Simulation summary

According to r2SCAN+rVV10, the (121) surface of Mg2SnSe4 (Pnma) (ending in Se (out of 3 Se) over 2 Se (out of 3 Se) and Se, from the bulk band edges) has an ionization energy of 6.46 eV.

According to DFT-HSE06, a (001) slab of ordered Mg0.2Hg0.8S (I-4m2) (outermost layer half a plane of Hg, subsurface S, Hg, S, Hg, S and Hg, from the bulk band edges) has an ionization energy of 5.96 eV.

According to DFT-HSE06, a (213) slab of silver palladium fluoride Ag2PdF4 (I4/mmm) (outermost layer F (out of AgF2), subsurface AgF (out of AgF2) and Pd, from the bulk band edges) has an ionization energy of 7.65 eV.

According to DFT-HSE06, Pr on Cd's site in Cu2CdSnTeSe3 (Cm) (remark: 4f levels left out) has a (+1/0) level relative to the valence band maximum of 0.60 eV and a (+1/0) level's depth below the conduction band minimum of 0.00 eV.

According to r2SCAN+rVV10, Cs2Zr(BO3)2 (R-3m) has a nearest-neighbour bond length d(B–O) of 1.38 Å, a nearest-neighbour bond length d(Zr–O) of 2.10 Å and a nearest-neighbour bond length d(Cs–O) of 2.97 Å.

According to DFT-r2SCAN, a (103) slab of lanthanum ruthenium arsenide LaRu2As2 (I4/mmm) (outermost layer Ru, subsurface As) has a surface energy per unit area of 1.09 J m⁻².

According to DFT-HSE06, a substitutionally disordered alloy of CuGaSSe (I-42d) has a calculated band-gap energy of 1.71 eV. Experimentally, undoped CuGaSSe (I-42d) has an optical gap of 1.92 eV (temperature not clearly stated, probably 77 K, absorption).

At the DFT-r2SCAN level, a (001) slab of CaSnAs2O8 (C2/m) (outermost layer half a plane of Ca, subsurface O) shows a surface energy per unit area of 0.74 J m⁻².

At the DFT-r2SCAN level, a (110) slab of magnesium chromium iridium boride Mg2CrIr5B2 (P4/mbm) (outermost layer half a plane of Cr, subsurface MgIr2) shows a mean in-plane tensile surface stress of 2.7 N/m.

According to DFT-r2SCAN, a (110) slab of intermetallic Ni3In (Pm-3m) (outermost layer half a plane of Ni, subsurface NiIn) has a surface relaxation Δz of the outer Ni atoms (relative to the slab center, outward positive) of -0.36 Å.

According to r2SCAN+rVV10, a (321) slab of alpha-CsCl (outermost layer half a plane of CsCl, subsurface CsCl) has a surface energy per unit area of 0.29 J m⁻².

According to DFT-r2SCAN, a (111) slab of intermetallic Ni2TiIn (Fm-3m) (outermost layer Ni, subsurface In) has a workfunction of 3.99 eV.